We ran GGA-PBEsol on Cu5Au2Al [I4/mmm, No. 139] (in the Cu5Zn2Al lattice) and found that its density of states within about 0.2 eV of the Fermi level is 0.274 states/eV per atom, its shear modulus (Hill average) is 68.06 GPa, its Young's modulus (Hill average) is 186.6 GPa, its elastic constant C11 is 311.7 GPa, its elastic constant C12 is 224.1 GPa and its elastic constant C13 is 218.4 GPa. When CuAg6Bi2 [P-62m, No. 189] (in the CuAg6Sb2 lattice) is calculated with r²SCAN (remark: doubtful: the k-mesh, or the interpolation on it, may be too coarse), the density of states within about 0.2 eV of the Fermi level is 0.300 states/eV per atom. When TaCo5Zn4 [P4/mmm] is calculated with r²SCAN, the density of states within about 0.2 eV of the Fermi level is 0.794 states/eV per atom, the spin polarisation near the Fermi level is -36.67 % and the largest spin moment on one atom is 1.715 μB. When Co5Fe2 [C2/m, No. 12] is calculated with N12, the density of states within about 0.2 eV of the Fermi level is 1.069 states/eV per atom, the spin polarisation near the Fermi level is -58.46 % and the largest spin moment on one atom is 2.433 μB. We ran r²SCAN on LaCoGa5 [P4/mmm, No. 123] and found that its density of states within about 0.2 eV of the Fermi level is 0.323 states/eV per atom. We ran HSE on Hf2VIn [P4/mmm, No. 123] (ε_biax = +1% in the (001) plane) and found that its density of states within about 0.2 eV of the Fermi level is 0.593 states/eV per atom and its mean Fermi velocity is 5.309 10⁵ m/s. We ran HISS on CaVIrGe2 [I-4m2, No. 119] and found that its density of states within about 0.2 eV of the Fermi level is 0.279 states/eV per atom, its spin polarisation near the Fermi level is 14.49 % and its largest spin moment on one atom is 2.131 μB. When FeCo3Au3 [R3m, No. 160] is calculated with r²SCAN, the density of states within about 0.2 eV of the Fermi level is 0.661 states/eV per atom, the spin polarisation near the Fermi level is -61.70 % and the largest spin moment on one atom is 3.031 μB. When Y2PdAu3Ga4 [P-4m2] (on the lattice of Y2PdCu3Ga4) is calculated with GGA-PBEsol, the density of states within about 0.2 eV of the Fermi level is 0.447 states/eV per atom. We ran rev-vdW-DF2 on PdTeI2 [P21/m] (+2.25% shear strain between [100] and [010]) (remark: doubtful: this method may have relaxed the cell to another structure than the given one) and found that its density of states within about 0.2 eV of the Fermi level is 0.110 states/eV per atom. When C54-titanium disilicide (+1.5% [100]/[001] shear strain) is calculated with HSE, the density of states within about 0.2 eV of the Fermi level is 0.267 states/eV per atom. We ran GGA-PBEsol on Pt3PdGe4 [Pm, No. 6] and found that its density of states within about 0.2 eV of the Fermi level is 0.257 states/eV per atom, its shear modulus (Hill average) is 61.83 GPa, its Young's modulus (Hill average) is 164.4 GPa, its Poisson's ratio (Hill average) is 0.330, its longitudinal speed of sound in a polycrystal is 4.381 km/s and its transverse speed of sound in a polycrystal is 2.210 km/s. We ran r²SCAN on In2SnS [Pmn21, No. 31] (in the In2SnSe lattice) and found that its density of states within about 0.2 eV of the Fermi level is 0.130 states/eV per atom. When BaIr2BAs [I4mm, No. 107] (+3.6% [110]/[001] shear strain) is calculated with sX-LDA, the density of states within about 0.2 eV of the Fermi level is 0.252 states/eV per atom. When Hg7Ag2 [P-31m, No. 162] is calculated with PBEsol+D3(BJ), the density of states within about 0.2 eV of the Fermi level is 0.323 states/eV per atom. We ran SCAN+rVV10 on MgTaCu4 [F-43m, No. 216] (ε_biax = +1.5% in the (001) plane) and found that its density of states within about 0.2 eV of the Fermi level is 0.612 states/eV per atom.